DFT results

We ran RS-DDH on a neutral potassium monovacancy (VK) in CsKS (P4/nmm, #129) (24-atom host supercell) (remark: doubtful: the run may have ended in a false, metastable or unconverged electronic or spin state) and found that its calculated HOMO-LUMO gap is 0.000 eV.
When Pb₂Sn₂Se₃Te (Pmmm, #47) is calculated with DFT (LDA), the calculated HOMO-LUMO gap is 0.000 eV.
When neutral antisite arsenic on the chromium sublattice (AsCr) in CrAsTe (P2₁3, #198) (24-atom host supercell) is calculated with DFT-PBEsol, the calculated HOMO-LUMO gap is 0.000 eV.
We ran r2SCAN+rVV10 on a neutral Ga-on-In antisite (site 2 of 5) in In5GaP2As4 (P3m1) (36-atom cell) and found that its calculated HOMO-LUMO gap is 0.138 eV.